| Compound | Space group | System | Method | Remark | Result |
|---|---|---|---|---|---|
| surface reaction CHCCHCHC* → CCHCHCC* + H* over η2-CuAl(001) (Al/Cu termination, b < c < a setting) | - | - | rev-vdW-DF2 | this method missed its lab check | forward activation barrier from the adsorbed reactant 1.20 eV |
| non-crystalline InGaZnO₄ formed by cooling at 3 kelvin per picosecond | - | Zn atom (bonded to 4 O at 1.91 to 2.07 Å), sample 6, generated by quenching, no defect introduced | HSE06 on r²SCAN geometries | such values missed their lab check; a learned potential made the glass | ⁶⁷Zn C_Q -25.2 MHz |
| monoclinic HfO2 | P21/c | interstitial Rh, charge 0, spin 1/2, about C1 symmetry | DD-PBE0 on HSE06 geometries | this charge is never the stable one | sum of Hf atomic spin populations -0.03 electrons; sum of O atomic spin populations 0.24 electrons; sum of Rh atomic spin populations 0.79 electrons |
| non-crystalline In-Zn oxide of metal composition In:Zn = 1:5 | - | O atom (bonded to 3 Zn; to 4 Zn without the defect; 3.45 Å from the defect) at an O vacancy holding two H (charge +2; as one H on metal and a hydroxyl; the missing O was bonded to 4 Zn; nearest metals Zn at 1.7 Å, Zn at 2.0 Å, Zn at 2.2 Å, Zn at 2.6 Å and In at 3.1 Å) | r²SCAN | not checked against measurements; a learned potential made the glass; includes a lasting rearrangement of the glass; without the cell's charged background, about 0.2 eV higher per unit of positive charge; with the core hole its sign may differ | ΔEB(O 1s, initial state) with respect to the pristine-film O average 0.06 eV; initial-state chemical shift of the O 1s XPS binding energy from the same atom's defect-free value 0.54 eV |
| amorphous In-Ga oxide (In:Ga = 1:5) | - | Ga atom (neighbours O at 1.79, 1.83, 1.85 and 1.90 Å; nearest metal Ga at 2.89 Å; 3.77 Å from the defect) at an O vacancy holding one H (charge 0; as H on metal; the missing O was bonded to 1 In and 2 Ga; nearest metals Ga at 1.7 Å, In at 1.9 Å, Ga at 2.3 Å, Ga at 3.3 Å and In at 3.4 Å) | r²SCAN | not checked against measurements; a learned potential made the glass; this method's Ga and In couplings were 30 to 70% too small in two measured radicals; the isotropic part lacks core polarization; this form is never the stable one in HSE06 | ⁶⁹Ga isotropic hyperfine coupling constant 84.4 MHz; ⁶⁹Ga principal HFCC (smallest in magnitude) 80.9 MHz; principal ⁶⁹Ga hyperfine coupling constant of intermediate magnitude 81.8 MHz; largest-magnitude principal value of the ⁶⁹Ga hyperfine tensor 90.4 MHz |
| gaseous Pt(cod) | - | name: (1,5-cyclooctadiene)platinum | G0W0@ωB97X-D3(BJ)//ωB97X-D3(BJ) | not checked against measurements | binding energy of occupied level 1 counted down from the HOMO, degenerate levels counted once 7.6 eV; binding energy of occupied level 2 counted down from the HOMO, degenerate levels counted once 7.9 eV; binding energy of occupied level 3 counted down from the HOMO, degenerate levels counted once 8.1 eV; binding energy of occupied level 4 counted down from the HOMO, degenerate levels counted once 8.3 eV; binding energy of occupied level 5 counted down from the HOMO, degenerate levels counted once 9.1 eV; binding energy of occupied level 6 counted down from the HOMO, degenerate levels counted once 9.4 eV |
| the aqueous equilibrium [Ti(H2O)6]³⁺ + NO3⁻ ⇌ [Ti(NO3)(H2O)5]²⁺ + H2O | - | ligand, in any protonation state: nitrate | ωB97M-V/C-PCM//B3LYP-D4 with no outer waters | the same calculation in ωB97M-V/SMD missed its lab check | decadic logarithm of the complexation constant at 25 °C 11.4 |
| rhombohedral BaTiO₃ | R3m | Cd at the Ti position | DD-RSH-CAM | - | nearest-neighbor Cd-O distance (charge state 0) 2.20 Å; off-center distance of the Cd dopant, charge state 0 0.18 Å; nearest-neighbor Cd-O distance (charge state -2) 2.21 Å; off-center distance of the Cd dopant, charge state -2 0.12 Å |
| 4H-SiC | - | P at the C position complexed with vanadium at the Si position, 4H polytype, charge 0, spin 1, on the quasi-cubic site of C and the quasi-cubic site of Si, about C3v symmetry, nucleus: Si with 4 C at 1.84 to 1.90 Å, 3.17 Å from the atom with the most spin, mean of 6 alike | DD-PBE0 on HSE06 geometries | - | spin-up minus spin-down electron count in the atom's Voronoi cell 0.006 electrons |
| short-circuited TiN(111)/Hf₀.₅Zr₀.₅O₂(001)/TiN(111) capacitor with a polar Pca2_1 film and N-terminated electrodes | - | 8 cation planes thick, ordered alloy, rock-salt TiN strained to fit the film, abrupt single-domain model, polarization counted from cubic fluorite, with 1 O added for each outermost cation at its top interface, polarized toward the top interface | RPBE on r²SCAN+rVV10 geometries | the same calculation in HSE06 missed its lab check; an electrode reconstructed | Schottky barrier for electrons ΦBn (P away from the contact) 1.90 eV; Schottky barrier for electrons ΦBn (P toward the contact) 2.07 eV; Φp (P pointing away from the interface) 2.26 eV; hole Schottky barrier height with polarization pointing toward the interface 2.09 eV |
| alpha-Ga₂O₃ | R-3c | N at the O position, q = +5, N relaxed off-site to a vacancy–interstitial-like geometry, no electron–phonon scattering, defect density 1e20 cm⁻³, isotropic average | HSE06 (partly with r²SCAN force constants) + T-matrix and Boltzmann transport | the same calculation in r2SCAN missed its lab check on dopants that give free carriers; the defect's scattering is probably a little low | kL (T = 200 K) 13.1 W/m·K; kL (T = 400 K) 7.58 W/m·K; kL (T = 600 K) 5.54 W/m·K |
| MoS₂ multilayer (6 layers, AbA/BcB/AbA/BcB/CaC/BcB stacking, bottom to top) | - | sites labeled bottom to top, uppercase for anions and lowercase for cations | LDA | not checked against measurements; the LDA lacks long-range dispersion | interlayer binding energy per van der Waals gap 12.56 meV/Å² |
| Mn replacing Ni at a (011) twin boundary in NiSi (MnP-type) | - | segregant areal density 3.01 nm^-2 | PBEsol + Landauer transport | the same calculation in r2SCAN missed its lab check on pure metals' clean boundaries; the functionals differ widely on the added resistance; what a magnetic solute adds depends strongly on the functional; the functionals differ on the solute's moment; may not be converged | change in specific resistance relative to the clean grain boundary 0.53 fΩ m²; Sharvin-corrected specific resistance 2.31 fΩ m²; average reflection probability R 56.8 %; Landauer conductance per unit cross-sectional area 0.2463 ×10¹⁵ S/m² |
| reaction AlCl3* → AlCl2* + Cl* on Al-terminated γ-TiAl(110) precovered with 4.4 N(CH3)2 per nm² | - | simulation cell of 1.37 nm² in the surface plane | harmonic transition-state theory on r²SCAN+rVV10//rev-vdW-DF2 | the same calculation in rev-vdW-DF2 missed its lab check on clean surfaces' barriers; the saddle has no imaginary mode on a rigid slab; the layer rearranges into a higher form than its reference, and a lower one may exist; any barrier to entering the layer is left out; the slab's lower magnetic state isn't used; may be too fast, as any rise to the separated fragments isn't counted | log10 of the unblocked reaction probability per gas-surface encounter at 300 °C (no blocking by the layer) 0.0 |
| initially bare α-Al2O3(0001), then modified (O replaced by 2 F: 10.2 per nm²) | - | recoil ejection of AlF from the surface, kick along the outward normal to the group AlF as a whole with ligands that it shared with its neighbours, which has 1 Al-O, 3 Al-F and 1 F-Al bonds to the surface and whose Al lies 2.74 Å below the highest atom, 1.37 nm² cell at 0 K | r²SCAN | not checked against measurements | energy cost of removing a neutral AlF group with both fragment and surface held rigid 14.23 eV |
| tetragonal SrTiO₃ | - | Cr at the Ti position, total spin moment of 1 μB in the +1 charge state and 2 μB in the 0 charge state | DD-r²SCAN | depends on the cell's size; may include a distortion of the host itself; such values missed their lab check | vertical optical emission energy, conduction band to defect, charge +1 before capture 1.53 eV; vertical optical ionization energy, hole to the valence band, initial charge state +1 2.22 eV |
| decomposition of NbBr₅* to NbBr₄* + Br* over silicon-terminated NbSi₂(10-12) with preadsorbed iodine (5.2 atoms/nm²) | - | simulation cell of 1.53 nm² in the surface plane | RPBE//rev-vdW-DF2 | the saddle has no imaginary mode on a rigid slab; the surface itself rearranges; the layer rearranges into a higher form than its reference, and a lower one may exist; it binds differently on the clean surface | ETS(covered) − ETS(clean), both relative to the gas phase 4.14 eV |
| Ru | P63/mmc | Si-C pair (Si on Ru's site and interstitial C), 96-site supercell, 4.50 Å apart, sharing 1 host neighbour, C beside 6 Ru | r²SCAN | not checked against measurements; the interaction reaches far, so further shells and periodic images may matter | binding energy (positive for attraction) 0.133 eV |
| CH₃ on the hfac-covered Rh(111) surface (1.3 hfac nm⁻²) | - | 1.57 nm² cell, hfac: hexafluoroacetylacetonate | r²SCAN+rVV10//rev-vdW-DF2 | the same calculation in rev-vdW-DF2 missed its lab check on clean surfaces; the slab's lower magnetic state isn't used | binding energy to the surface (negative if bound) -2.24 eV |
| α-quartz GeO₂ | P3₁21 | F at the O position complexed with Y at the Ge position, charge -1, spin 1/2, about C1 symmetry, nucleus: O with 2 Ge at 1.74 to 1.77 Å, 1.77 Å from the atom with the most spin | HSE | this charge is never the stable one | Np↑ − Np↓ in the atom's PAW sphere 0.051 electrons |
| ZnO | - | In at the Zn position complexed with a vacancy on the Zn sublattice, total spin moment of 1 μB in the 0 charge state and 0 μB in the -1 charge state | HISS | such values missed their lab check | structural relaxation energy of the q = 0 state from the atomic positions of the q = -1 state 0.92 eV; S (q = 0, from the q = -1 geometry) 28; effective vibrational quantum ħΩ at charge 0 along the generalized coordinate Q between charge states 0 and -1 28 meV; structural relaxation energy of the q = -1 state from the atomic positions of the q = 0 state 1.08 eV; S (q = -1, from the q = 0 geometry) 28; effective vibrational quantum ħΩ at charge -1 along the generalized coordinate Q between charge states 0 and -1 35 meV |
| amorphous phase of In-Ga-Zn-O with 1:1:2 cation stoichiometry | - | O atom (bonded to 1 In and 3 Zn; 3.28 Å from the defect) at interstitial H (charge +1; as a hydroxyl; nearest metals Zn at 2.3 Å, Zn at 2.4 Å, Ga at 2.8 Å, Zn at 3.1 Å and Ga at 3.2 Å) | r²SCAN | not checked against measurements; a learned potential made the glass; without the cell's charged background, about 0.2 eV higher per unit of positive charge; with the core hole its sign may differ | ΔEB(O 1s, initial state) with respect to the pristine-film O average 0.58 eV; initial-state chemical shift of the O 1s XPS binding energy from the same atom's defect-free value 0.16 eV |
| bare InP(110) | - | etch step *PH2 + *PH → *P + PH3(g) (PH3 forming from PH2 and a neighbouring PH; once the site has reacted with 3 HF), 1.47 nm² cell | RPBE//r²SCAN+rVV10 | not checked against measurements; a better way to the gas may need less; the reference surface relaxed to a lower form | desorption energy of the gaseous reaction product 0.51 eV |
| gas-phase ion-pair formation e⁻ + MnCp(CO)(NCMe) → Mn(CO)(NCMe)⁺ (rearranged) + Cp⁻ + e⁻ | - | NCMe: acetonitrile | PBE0-D3(BJ)//ωB97X-D3(BJ) | not checked against measurements; a ground state's spin is unsure | 0 K thermochemical threshold energy 6.63 eV |
| clean CoSi₂(111) (Si-Co-Si trilayer at the surface) after uptake of 3.6 N/nm² | - | reaction N(g) → N(surface), lateral cell area of 1.10 nm² | RPBE//r²SCAN+rVV10 | not checked against measurements; a rebuilt layer, which a real surface needn't reach; this coverage is unstable against its neighbours, or a lower structure was missed | coverage-averaged reaction energy, 0 → this coverage -4.91 eV |
| cubic Ta | Im-3m | Ag solute substituting for Ta at the edge dislocation with Burgers vector 1/2⟨111⟩, 1/2⟨111⟩(110) slip system, dislocation line along ⟨112⟩, one defect every 8.0 Å along the dislocation | RPBE on PBEsol geometries | the same calculation in r2SCAN missed its lab check | Eb to the dislocation, positive if attractive 0.15 eV |
| C diffusion along the coincidence interface of Rh(111) with N-terminated wurtzite AlN(000-1) | - | 4:3 heterointerface supercell, azimuthal angle 30°, misfit strain of -0.1% and -0.1% accommodated in AlN | RPBE | the same calculation in r2SCAN missed its lab check; an idealized interface | segregation energy referenced to the solute's lowest-energy site in bulk Rh (negative values favor segregation) -0.40 eV |
| the gas-phase dissociation Mg(tBu)2⁺ → Mg(tBu)⁺ + tBu | - | - | ωB97M-V//ωB97X-D3(BJ) | not checked against measurements | dissociation energy at 0 K 1.31 eV |
| cubic Mo₃Al | Pm-3n | vacancy-mediated Ag diffusion, Mo-site species + V_Mo pair, chemical-potential range cut off by elemental precipitation or spontaneous vacancies, stability against other compounds not imposed | RPBE on r²SCAN geometries | the same calculation in r2SCAN missed its lab check; an upper bound; diffusion in real samples may be far faster | Ea for diffusion, equilibrium cv, Mo-rich 5.22 eV; Ea for diffusion, equilibrium cv, Al-rich 4.91 eV |
| O-site vacancy in 5:1 Ga:Zn amorphous oxide (cation atomic ratio) | - | 174-atom cell, configuration 5 | DD-PBE0 + transition-state theory with r²SCAN prefactors | a learned potential made the glass; not checked against measurements; corrected for the glass's own relaxation | base-10 logarithm of the defect diffusivity in cm²/s at 100 °C in the +2 charge state -20.4; base-10 logarithm of the defect diffusivity in cm²/s at 200 °C in the +2 charge state -16.5; base-10 logarithm of the defect diffusivity in cm²/s at 300 °C in the +2 charge state -14.0; base-10 logarithm of the defect diffusivity in cm²/s at 400 °C in the +2 charge state -12.3 |
| hydroxyl-covered anatase TiO₂(001) with a terminal OH density of 4.7 × 10¹⁴ cm⁻² | - | O atom (bonded to C, and to Ti of the surface) of intact adsorbed MeCHO, areal coverage of 0.78 per square nanometer | r²SCAN+rVV10 | the real surface's full reconstruction is left out; at best metastable, as a reacted form is lower | bond distance R(O–C) 1.22 Å; interatomic distance of the O-Ti bond (adsorbate to substrate) 2.30 Å; height h above the top non-H atom of the adsorbate-free slab 0.5 Å |
| formation of 2 NH₂* from N₂H₄* on Mo(110) with acac preadsorbed at an areal density of 2.3 nm⁻² | - | 1.75 nm² cell, acac: acetylacetonate | harmonic transition-state theory on r²SCAN+rVV10//rev-vdW-DF2 | the same calculation in rev-vdW-DF2 missed its lab check on clean surfaces' barriers; the layer has a lower arrangement that the search missed | log10(k1/s⁻¹), forward step, T = 200 °C 9.0; log10(k1/s⁻¹), forward step, T = 300 °C 9.8; log10(k1/s⁻¹), forward step, T = 400 °C 10.4 |